GeSiS4 [I-4] / r²SCAN / net moment 0.00 μB per atom
ilmenite-type SnCaO₃ / TASK / theoretical excess of the least direct gap over the band gap in TASK 0.32 eV
La2ReO5 [I4/m] / r2SCAN (on a learned potential's structures, which DFT didn't relax again where its forces were small, with any size correction from that potential's own relaxations) / migration barrier for interstitial H along the easiest path 0.304 eV
NbSr₂O₄ [I4/mmm] / r2SCAN, for its lowest face / surface energy 0.87 J/m²
NbZrSrBaO₆ [F-43m] / PBEsol / surface energy of the lowest termination of the easiest face 0.53 J/m² / work function of the lowest termination of the easiest face 1.41 eV
Bi₂Ag₂La [P4/nmm] / r²SCAN / density 9.25 g/cm³ / energy above competing phases 217 meV/atom / cohesive energy 3.18 eV/atom / states at Fermi level 0.37 per eV per atom
B2C18O4F12 [C2/c] / HSE06 / theoretical band gap 3.78 eV
Hg8Cd7RuTe8Se8 [P1] / r2SCAN+rVV10 / net moment 0.00 μB per atom
InNb₄C₂ [Cmcm] / RPBE / adsorption energy of H by RPBE -0.93 eV
Sr2Al2O5 [Ima2] / HSE06 / theoretical least direct gap 4.56 eV
CsTmCdTe3 [Cmcm] / r2SCAN+rVV10 / shear modulus 15 GPa / Young's modulus 37 GPa
MoCr₇Sr₈O₃₂ [P1], (100) facet, NSP calculation / r²SCAN / surface energy 0.38 J/m²